Calculated properties

According to DFT (r2SCAN), the (10-1) surface plane of titanium oxide Ti8O9 (C2/m, No. 12) has a surface energy of 1.0 J/m².
According to DFT (r2SCAN), the (110) surface plane of potassium cuprate(III) (KCuO2) (Cmcm, No. 63) has a surface energy of 0.2 J/m².
According to DFT (r2SCAN), the (110) surface plane of Cu-Au compound CuAu7 (Fm-3m, No. 225) has a surface energy of 1.0 J/m².
At the DFT (r2SCAN) level, the (010) surface plane of yttrium tantalum nitride YTa3N6 (Pmc21, No. 26) (remark: perhaps lowered by a distortion) shows a surface energy of 1.3 J/m².
At the r2SCAN+rVV10 level, the (103) surface of GaBi (P4/nmm) shows a surface energy of 0.4 J/m².
At the r2SCAN+rVV10 level, the (001) surface of Cd4TeSe2S (I-42m) shows a surface energy of 0.6 J/m².
According to r2SCAN+rVV10, the (10-11) surface plane of Ce-Fe-Ru compound Ce2FeRu3 (R-3m, No. 166) has a surface energy of 1.9 J/m².
According to r2SCAN+rVV10, the (101) surface plane of zinc beryllium telluride ZnBe2Te3 (Cc, No. 9) has a surface energy of 0.5 J/m².
At the r2SCAN+rVV10 level, the (100) surface plane of rhenium dioxytrifluoride (ReO2F3) (Cmce, No. 64) shows a surface energy of 0.1 J/m².
According to DFT (r2SCAN), the (103) surface plane of lanthanum bismuth telluride La4Bi2Te (I-42d, No. 122) has a surface energy of 0.8 J/m².
According to DFT (r2SCAN), the (131) surface plane of Y6As5Se (C2/m, No. 12) has a surface energy of 0.7 J/m².
According to r2SCAN+rVV10, the (321) surface plane of La4Ge2Bi (I-42d, No. 122) has a surface energy of 1.0 J/m².